Simulation summary

HSE06 on r2SCAN+rVV10 geometries gives the 180° DW on (010) in o-HfO2 (Pca21) (with the tetragonal pattern reversed and the polar layers shifted by half a cell, strained across the polar axis by 0% along a and -3% along b) (remark: not checked against measurements; a lower form on the path isn't counted) a γDW of 341.6 mJ/m² and a barrier for the whole wall to move one step, with oxygen staying in its cation tetrahedron of 577.2 mJ/m².